Simulation summary

1. Nb2Fe2BiSb (Pm): r2SCAN [101]-direction electron mass 0.36 mₑ, effective mass of electrons in the plane perpendicular to that direction 0.43 mₑ
2. Sc4NiRu2In (R-3m), 99Ru Mössbauer spectrum: r2SCAN Ru isomer shift relative to Ru metal 0.01 mm/s, Ru Mössbauer quadrupole coupling constant e²qQ -0.08 mm/s, main component V_zz of the EFG tensor at Ru -1.00 ×10²¹ V/m², asymmetry parameter η of the Ru EFG tensor 0.00
3. ZrCuIn (P63mc): r2SCAN DOS at E_F 0.26 per eV per atom
4. BaYSi4 (Pbam): r2SCAN (remark: metallic, and in good metals electrons carry most of the heat) ratio of bulk modulus to shear modulus 2.22, longitudinal sound velocity 5.01 km s⁻¹, shear sound velocity 2.66 km s⁻¹, average speed of sound 2.97 km s⁻¹, θ_Debye 312 K, κ_ph,min 0.71 W m-1 K-1
5. Sc3PtIn3Sn2 (P-62m): r2SCAN worst-axis resistivity scaling figure of merit ρ_0 × λ 28.6 ×10⁻¹⁶ Ω m²
6. Sr3Mg4Pt4 (Immm): r2SCAN mean Bader effective charge Q_B of Sr 1.34 e, mean Bader effective charge Q_B of Mg 1.46 e, mean Bader effective charge Q_B of Pt -2.46 e
7. Ba2GaSb2 (C2/m): r²SCAN+rVV10 ε_2 at 3 eV excluding the intraband (Drude) term 11, ε_2 at 5 eV excluding the intraband (Drude) term 7.9
8. La2Ni4GeSi3 (P-4m2): r2SCAN elastic constant C11 224 GPa, elastic constant C12 59.0 GPa, elastic constant C13 103 GPa, elastic constant C33 178 GPa, elastic constant C44 80.9 GPa, elastic constant C66 40.9 GPa
9. Ba5Os3O15Cl (P63cm): r2SCAN effective mass of electrons 24.00 mₑ
10. Sr3Au9In2 (Immm): r2SCAN ε_2 at 0.5 eV excluding the intraband (Drude) term 79, ε_2 at 0.75 eV excluding the intraband (Drude) term 53, ε_2 at 1 eV excluding the intraband (Drude) term 39, ε_2 at 1.25 eV excluding the intraband (Drude) term 36, ε_2 at 1.5 eV excluding the intraband (Drude) term 25, ε_2 at 2 eV excluding the intraband (Drude) term 14
11. V6IrPt (Pm-3): r2SCAN E_form -0.52 eV per atom
12. Ba2ThF8 (I4/mmm): HSE06 calculated smallest direct gap 8.83 eV, calculated E_gap with SO coupling 8.79 eV, calculated smallest same-k valence-to-conduction gap with SOC 8.82 eV
13. FePd8Al2 (C2/m): r2SCAN site-resolved magnetic moment (Fe) 3.49 μB
14. Y3Rh2Ag (P4/mmm): r2SCAN reflectance at 450 nm 36 %, reflectance at 550 nm 44 %, reflectance at 633 nm 55 %, reflectance at 650 nm 57 %
15. GaVSe3 (Pnma): r2SCAN mean Bader basin volume V_Bader of Ga 14.3 Å^3, mean Bader basin volume V_Bader of V 10.9 Å^3, mean Bader basin volume V_Bader of Se 31.5 Å^3
16. LaRh2Ga5 (Immm): r2SCAN mean Bader effective charge Q_B of La 1.56 e, mean Bader effective charge Q_B of Rh -1.12 e, mean Bader effective charge Q_B of Ga 0.14 e